Simulation summary

Rb2AuCl (Fm-3m, #225)
functional: LDA
ΔEf: -1.09 eV/atom